formula  space group  functional  formation energy [eV/atom]
HfNa<sub>3</sub>S<sub>8</sub>Y<sub>3</sub>  R-3m  r2SCAN  -2.08
Dy2AlGe2  P4/mbm  r2SCAN  -0.82
CoNi<sub>2</sub>RhSc<sub>4</sub>  R-3m  r2SCAN  -0.57
MnMoTa<sub>2</sub>  Fm-3m  r2SCAN  -0.10